First-principles data

Q: What does r2SCAN on r2SCAN+rVV10 geometries give for one NH3 molecule in x = 1.5 composition of a-SiOₓ modeled by Si44O66 (most stable site in a single supercell, center 2.34 Å from the nearest unperturbed host atom, shortest guest–host distance d(N–Si) = 2.04 Å) (remark: not checked against measurements; the glass is a bond-switching model)?
A: The solution energy (from the free gas, negative if bound) is -0.42 eV.

Task: estimate the r2SCAN+rVV10 on r2SCAN geometries result for an extra Mo atom in amorphous ZrSiO4 (charge +2, Fermi level at mid-gap, mean over cells' lowest sites) (remark: not checked against measurements; a learned potential made the glass).
Answer: solution energy (against bulk Mo) 1.10 eV and solution energy (against a free Mo atom) -4.88 eV

Task: estimate the HSE06 on r2SCAN geometries result for an extra Ag atom in hydrogenated amorphous silicon carbonitride (SiCN:H) with 39% H (charge +1, Fermi level at mid-gap, mean over cells' lowest sites) (remark: not checked against measurements; the glass is a bond-switching model; the glass settled further in some cells).
Answer: solution energy (against a free Ag atom) -0.40 eV

Q: What does DD-PBE0 on r2SCAN geometries give for an excess Al atom in non-crystalline Ge2As3Se5 (total charge +3, EF halfway between the band edges, sample mean over cells with the metal at each cell's lowest-energy site) (remark: not checked against measurements; a learned potential made the glass; the guest binds to a flaw of the glass in some cells)?
A: The solution energy (against a free Al atom) is -2.84 eV.

Task: estimate the PBEsol on r2SCAN geometries result for gold replacing niobium in Nb2N (diniobium nitride) (P-31m, #162) (chemical-potential range limited by precipitation of the pure elements or by vacancies forming spontaneously, without other compounds as competing phases) (remark: not checked against measurements).
Answer: solution energy (Nb-rich, Au from bulk Au) 3.28 eV and solution energy (N-rich, Au from bulk Au) 1.67 eV

Q: What does RPBE on r2SCAN geometries give for tungsten replacing aluminum in V2AlC (vanadium aluminum carbide) (P63/mmc, #194) (remark: not checked against measurements)?
A: The solution energy (against bulk W and bulk Al) is 1.32 eV.

Task: estimate the optB86b-vdW on r2SCAN geometries result for interstitial Au in Ta4N5 (I4/m) (remark: not checked against measurements; a lower, disordered structure isn't counted).
Answer: solution energy (against bulk Au) 5.85 eV

Q: What does r2SCAN+rVV10 on r2SCAN geometries give for an excess Co atom in non-crystalline Y2Si2O7 (total charge -1, EF halfway between the band edges, sample mean over cells with the metal at each cell's lowest-energy site) (remark: not checked against measurements; a learned potential made the glass; the glass settled further in some cells)?
A: The solution energy (against bulk Co) is 3.67 eV and the solution energy (against a free Co atom) is -1.22 eV.

Task: estimate the DFT (r2SCAN) result for an extra Sb atom in PSG with P:Si = 1:8 (total charge +3, EF halfway between the band edges, sample mean over cells with the metal at each cell's lowest-energy site) (remark: not checked against measurements; the glass is a bond-switching model).
Answer: solution energy (against bulk Sb) 6.15 eV and solution energy (against a free Sb atom) 3.61 eV

Q: What does PBEsol on r2SCAN geometries give for molybdenum replacing silicon in TiSi2 (titanium disilicide) (Cmcm, #63) (lowest-energy inequivalent site) (remark: not checked against measurements)?
A: The solution energy (against bulk Mo and bulk Si) is 1.55 eV.

Q: What does DFT (r2SCAN) give for Cr on Ru's site in RuSi (Pm-3m) (rich limits set by the pure elements or spontaneous vacancies, ignoring other compounds) (remark: not checked against measurements; may not be converged with the cell's size)?
A: The solution energy (Ru-rich, Cr from bulk Cr) is -0.01 eV and the solution energy (Si-rich, Cr from bulk Cr) is -0.28 eV.

Task: estimate the optB86b-vdW on r2SCAN geometries result for Ru on Au's site in AuAl2 (Fm-3m) (remark: not checked against measurements).
Answer: solution energy (against bulk Ru and bulk Au) 0.17 eV

Q: What does RPBE on r2SCAN geometries give for an excess Ti atom in non-crystalline Mo2C (initially placed in the largest voids and relaxed, averaged over sites) (remark: not checked against measurements; a learned potential made the glass)?
A: The solution energy (against bulk Ti) is 0.01 eV.

Task: estimate the optB86b-vdW on r2SCAN geometries result for an interstitial magnesium atom in Pd2Si (palladium silicide) (P-62m, #189) (remark: not checked against measurements).
Answer: solution energy (against bulk Mg) -0.18 eV

Task: estimate the RPBE on r2SCAN geometries result for osmium replacing nitrogen in ZrN (zirconium nitride) (Fm-3m, #225) (remark: not checked against measurements).
Answer: solution energy (against bulk Os and N2) 7.23 eV

Task: estimate the r2SCAN+rVV10 on r2SCAN geometries result for an extra Ni atom in hydrogenated amorphous carbon (a-C:H) with 36% H (charge +2, Fermi level at mid-gap, mean over cells' lowest sites) (remark: not checked against measurements; the glass is a bond-switching model; charge or spin leaves the guest in some cells; an electronic state is unsure).
Answer: solution energy (against bulk Ni) 4.69 eV and solution energy (against a free Ni atom) -0.16 eV

Q: What does optB86b-vdW on r2SCAN geometries give for germanium replacing vanadium in V2N (divanadium nitride) (P-31m, #162) (remark: not checked against measurements)?
A: The solution energy (against bulk Ge and bulk V) is 3.42 eV.

Q: What does DFT (r2SCAN) give for copper replacing molybdenum in Mo3Al (Pm-3n, #223) (remark: not checked against measurements)?
A: The solution energy (against bulk Cu and bulk Mo) is 1.81 eV.

Task: estimate the DFT (r2SCAN) result for indium replacing molybdenum in MoP (molybdenum phosphide) (P-6m2, #187) (remark: not checked against measurements).
Answer: solution energy (against bulk In and bulk Mo) 4.11 eV

Q: What does DFT (r2SCAN) give for osmium on a lattice site in W (tungsten) (Pm-3n, #223) (lowest-energy inequivalent site) (remark: not checked against measurements)?
A: The solution energy (against bulk Os) is -0.23 eV.

Task: estimate the r2SCAN+rVV10 on rescaled r2SCAN geometries result for P bound to the Os vacancy in OsAl (Pm-3m, #221) (P coordinated by 7 Os and 4 Al, one Al displaced from its site onto the Os sublattice, vacancy formation energy included, P referenced to P2 gas and removed Os to elemental Os) (remark: not checked against measurements).
Answer: solution energy (without zero-point energy) -0.79 eV and solution energy (with zero-point energy from r2SCAN) -0.76 eV

Q: What does PBEsol on r2SCAN geometries give for an extra Ni atom in amorphous GeO2 (charge -1, Fermi level at mid-gap, mean over cells' lowest sites) (remark: not checked against measurements; a learned potential made the glass; charge or spin leaves the guest in some cells)?
A: The solution energy (against bulk Ni) is 3.36 eV and the solution energy (against a free Ni atom) is -2.10 eV.

Q: What does RPBE on r2SCAN geometries give for Ta on Ti's site in Ti2AlN (P63/mmc) (remark: not checked against measurements)?
A: The solution energy (against bulk Ta and bulk Ti) is 0.86 eV.

Task: estimate the DFT (r2SCAN) result for sodium replacing silicon in Ti3SiC2 (titanium silicon carbide) (P63/mmc, #194) (remark: not checked against measurements).
Answer: solution energy (against bulk Na and bulk Si) 2.75 eV